Computed values

DFT (r2SCAN) gives Ag6MoF12 [R-3, No. 148] an Ag 4d PDOS per atom integrated over occupied states of 9.8, an occupied Ag 4d band centre relative to EF of -1.49 eV, a Mo 4d PDOS per atom integrated over occupied states of 3.2, an occupied Mo 4d band centre relative to EF of -5.95 eV, a F 2p PDOS per atom integrated over occupied states of 5.6 and an occupied F 2p band centre relative to EF of -4.85 eV.
DFT (r2SCAN) predicts that CaYCuSi3 [Fmmm, No. 69] has an Y 4d PDOS per atom integrated over occupied states of 2.2, an occupied Y 4d band centre relative to EF of -2.62 eV, a Cu 3d PDOS per atom integrated over occupied states of 9.7, an occupied Cu 3d band centre relative to EF of -3.89 eV, a Si 3p PDOS per atom integrated over occupied states of 3.3 and an occupied Si 3p band centre relative to EF of -3.48 eV.
DFT (r2SCAN) predicts that Yb3Ir3Ga8 [Immm] has a Ga 4s PDOS per atom integrated over occupied states of 1.0, an occupied Ga 4s band centre relative to EF of -7.02 eV, a Ga 4p PDOS per atom integrated over occupied states of 2.1 and an occupied Ga 4p band centre relative to EF of -3.52 eV.
DFT (r2SCAN) gives Ba2NiRuGa6 [R-3m, No. 166] a Ba 5p PDOS per atom integrated over occupied states of 5.9, an occupied Ba 5p band centre relative to EF of -13.80 eV, a Ni 3d PDOS per atom integrated over occupied states of 8.9, an occupied Ni 3d band centre relative to EF of -2.40 eV, a Ru 4d PDOS per atom integrated over occupied states of 7.5 and an occupied Ru 4d band centre relative to EF of -2.53 eV.
DFT (r2SCAN) gives Mo2NiPt [Pmmn, No. 59] a Mo 4d PDOS per atom integrated over occupied states of 5.3, an occupied Mo 4d band centre relative to EF of -2.84 eV, a Ni 3d PDOS per atom integrated over occupied states of 8.8, an occupied Ni 3d band centre relative to EF of -2.21 eV, a Pt 5d PDOS per atom integrated over occupied states of 8.8 and an occupied Pt 5d band centre relative to EF of -4.54 eV.
DFT (r2SCAN) predicts that CaLa2Al2 [Cmmm] has a La 5d PDOS per atom integrated over occupied states of 2.3, an occupied La 5d band centre relative to EF of -1.06 eV, a La 4f PDOS per atom integrated over occupied states of 0.1, an occupied La 4f band centre relative to EF of -0.81 eV, an Al 3p PDOS per atom integrated over occupied states of 2.3 and an occupied Al 3p band centre relative to EF of -1.43 eV.
DFT (r2SCAN) predicts that La2AuZn16 [R3m, No. 160] has a Zn 3d PDOS per atom integrated over occupied states of 10 and an occupied Zn 3d band centre relative to EF of -7.61 eV.
DFT (r2SCAN) predicts that ZrV4Mn5 [P4/mmm, No. 123] has a Zr 4d PDOS per atom integrated over occupied states of 3.3, an occupied Zr 4d band centre relative to EF of -1.80 eV, a V 3d PDOS per atom integrated over occupied states of 3.9, an occupied V 3d band centre relative to EF of -1.80 eV, a Mn 3d PDOS per atom integrated over occupied states of 5.7 and an occupied Mn 3d band centre relative to EF of -2.48 eV.
r²SCAN+rVV10 predicts that La4SnSeS2 [P2/m, No. 10] has a La 5d PDOS per atom integrated over occupied states of 2.0, a La 4f PDOS per atom integrated over occupied states of 0.2, an occupied La 4f band centre relative to EF of -2.08 eV, a Sn 5s PDOS per atom integrated over occupied states of 1.3, an occupied Sn 5s band centre relative to EF of -6.89 eV and a Sn 5p PDOS per atom integrated over occupied states of 2.9.
DFT (r2SCAN) gives V8Ge2C3N3 [P-3m1, No. 164] a V 3d PDOS per atom integrated over occupied states of 3.7, an occupied V 3d band centre relative to EF of -3.04 eV, a Ge 4s PDOS per atom integrated over occupied states of 1.5, an occupied Ge 4s band centre relative to EF of -9.21 eV, a Ge 4p PDOS per atom integrated over occupied states of 2.8 and an occupied Ge 4p band centre relative to EF of -4.02 eV.
DFT (r2SCAN) predicts that BaNiIn2 [Cmcm, No. 63] has an In 5p PDOS per atom integrated over occupied states of 2.5 and an occupied In 5p band centre relative to EF of -2.48 eV.
DFT (r2SCAN) gives Pd9Cu2In [P4/mmm, No. 123] a Pd 4d PDOS per atom integrated over occupied states of 9.3, an occupied Pd 4d band centre relative to EF of -2.62 eV, a Cu 3d PDOS per atom integrated over occupied states of 9.8, an occupied Cu 3d band centre relative to EF of -2.09 eV, an In 5s PDOS per atom integrated over occupied states of 1.1 and an occupied In 5s band centre relative to EF of -6.30 eV.